{"formula": "interstitial O near SiO2 on polar GaN faces", "case": "3.0 Å into the GaN from interface 1, the Ga face, (0001), of GaN against SiO2, bonded to 4 Ga at charge +2, bonded to 3 Ga + 1 N at charge 0, Fermi level at the VBM of GaN, against O2 molecules", "xc": "HISS", "remark": "one site in one model; includes a wider rearrangement of the stack; the defect moves or rebonds away from this site; not checked against measurements", "defect formation energy in charge state +2 [eV]": -3.19, "defect formation energy in charge state +1 [eV]": -1.44}
{"formula": "cyclo[CCHCHCHCHCHCHCH] adsorbed on Al/Cu-terminated η2-CuAl(001) (axes b < c < a)", "xc": "rev-vdW-DF2", "remark": "this method missed its lab check", "ΔE_form (ref. CH4(g) and H2(g)) [eV]": 8.96}
{"formula": "near-interfacial C_i defect in a SiO2/Si3N4 stack", "case": "1.3 Å into the amorphous SiO2 from interface 2, bonded to 1 N + 1 O + 1 Si at charge +2, bonded to 1 O + 2 Si at charge -2, Fermi level at the VBM of amorphous Si3N4, against graphite", "xc": "HISS", "remark": "one site in one model; the defect moves or rebonds away from this site; not checked against measurements", "defect formation energy in charge state 0 [eV]": 2.75}
{"formula": "substitutional Cl on the O site in amorphous Ga-Zn-O (Ga:Zn = 1:1)", "case": "mean over sites, Fermi level at the conduction band minimum, against ½Cl2 and ½O2", "xc": "HISS", "remark": "a learned potential made the glass; not checked against measurements; some of its traps are shallow in r2SCAN, and may ionise in a larger cell", "formation energy in charge state -1 [eV]": 2.41}
{"formula": "Al(CH3)2 adsorbed on Al-terminated Al3Ta(110) precovered with 17.2 Al per nm²", "case": "1.4 nm² cell", "xc": "optB88-vdW//rev-vdW-DF2", "remark": "the same calculation in rev-vdW-DF2 missed its lab check on clean surfaces", "formation energy referenced to solid Al and gas-phase CH4 and H2 [eV]": 0.55, "E_ads − E_ads(clean surface), positive if weaker [eV]": 0.00}
{"formula": "CoCl adsorbed on the Si-terminated CoSi2(111) surface pre-covered by 9.0 Cl nm⁻²", "case": "1.12 nm² cell", "xc": "r2SCAN+rVV10//rev-vdW-DF2", "remark": "the same calculation in rev-vdW-DF2 missed its lab check on clean surfaces; the surface itself rearranges; the layer rearranges into a higher form than its reference, and a lower one may exist; may include a further rebuilding of the surface", "formation energy referenced to solid Co and gas-phase HCl and H2 [eV]": 0.52, "E_ads − E_ads(clean surface), positive if weaker [eV]": 1.57}
{"formula": "H adatom on Rh(211) already carrying 7.5 C atoms/nm²", "case": "1.07 nm² cell", "xc": "RPBE//rev-vdW-DF2", "remark": "the same calculation in rev-vdW-DF2 missed its lab check on clean surfaces; the surface itself rearranges; the search may have missed a lower arrangement of the layer; may include a further rebuilding of the surface", "ΔEf (vs. H2(g)) [eV]": -0.46, "E_ads − E_ads(clean surface), positive if weaker [eV]": -0.03}
{"formula": "Al(CH3CH(CH2)CH3)2 adsorbed on the Al-terminated Ni2Al3(10-11) surface", "xc": "optB88-vdW//rev-vdW-DF2", "remark": "the same calculation in rev-vdW-DF2 missed its lab check", "formation energy referenced to solid Al and gas-phase CH4 and H2 [eV]": 3.69}
{"formula": "SiFCH3(ads) on HfSi(210) (Si-term., b < c < a)", "xc": "optB88-vdW//rev-vdW-DF2", "remark": "the same calculation in rev-vdW-DF2 missed its lab check", "formation energy relative to CH4(g), SiH4(g), HF(g) and H2(g) [eV]": -1.66}
{"formula": "atomic Al adsorbed on Al/Rh-terminated RhAl(110) precovered with 5.9 Al(CH3) per nm²", "case": "1.01 nm² cell", "xc": "rev-vdW-DF2", "remark": "this method missed its lab check on clean surfaces", "formation energy with respect to Al(s) [eV]": 0.43, "E_ads − E_ads(clean surface), positive if weaker [eV]": 1.03}
{"formula": "Zn on Si's site near the interface of amorphous SiO2 on amorphous InGaZnO4", "case": "2.3 Å into the amorphous SiO2 from interface 1, at a site bonded to 4 O, Fermi level at the VBM of amorphous InGaZnO4, against hcp Zn and Si", "xc": "HISS", "remark": "one site in one model; includes a wider rearrangement of the stack; not converged with the cell's size; a hybrid's energy for a metal is a doubtful reference; not checked against measurements", "defect formation energy in charge state +2 [eV]": 5.33, "defect formation energy in charge state +1 [eV]": 6.63, "defect formation energy in charge state 0 [eV]": 8.43}
{"formula": "Cl on O's site in amorphous In-Ga-Zn oxide (In:Ga:Zn = 4:2:3)", "case": "at an O site originally bonded to In at 2.10 Å, In at 2.11 Å, In at 2.18 Å, Fermi level at the conduction band minimum, against ½Cl2 and ½O2", "xc": "HSE06 (relaxed in HSE06)", "remark": "a learned potential made the glass; not checked against measurements; one site in one model; may include the glass's own relaxation", "formation energy in charge state -1 [eV]": 2.63}